Computed values

compound	symmetry	theory	distance to the next valence band [eV]
monoclinic HfI₂Br₂	P2/c, no. 13	r2SCAN+rVV10	0.27
triclinic C₁₆H₁₅NO₄S	P1̄, no. 2	r2SCAN+rVV10	0.03
triclinic C₂₂H₁₂F₈N₆NiO₂	P1̄, no. 2	r2SCAN+rVV10	0.08
Ca2AcCuS4	Cmcm	DFT-r2SCAN	0.01
tetragonal NOClF₄	I4cm, no. 108	r2SCAN+rVV10	0.00
RbKPb2Cl6	Amm2	r2SCAN+rVV10	1.06
monoclinic Ag₂HgSiTeSe₃	Cm, no. 8	r2SCAN+rVV10	0.25
triclinic MoSb₂O₆	P1̄, no. 2	DFT-r2SCAN	0.05